{"compound": "Cu2HgGeS2Te2", "space_group": "Fmm2", "method": "PET-OMAD-S (machine-learned potential)", "volume [Å³ per atom]": 23.6}